Computed values

Within LDA (VWN), tetragonal BaRh2B2 (space group I4/mmm) is found to have a D(E) averaged from about 0.2 eV below to about 0.2 eV above EF of 0.250 states/eV per atom.
orthorhombic Ta2NbW3 (space group Cmmm) (+2% biaxial strain in (001), no Poisson relaxation) was studied in DFT-PBE, where its D(E) averaged from about 0.2 eV below to about 0.2 eV above EF equals 0.766 states/eV per atom.
Within r2SCAN+D3(BJ), HfZrSe2Te2 (space group P2/m) (+2.4% uniaxial strain along [001]) is found to have a D(E) averaged from about 0.2 eV below to about 0.2 eV above EF of 0.084 states/eV per atom, a total energy per atom referenced to zero strain of 4.539 meV per atom and a uniaxial stress (+ tensile, − compressive) of 2.136 GPa.
Within MACE-MPA-0+D3(BJ) (machine-learned potential), In4As3P (space group P-43m) is found to have a heat of formation of -0.18 eV/atom.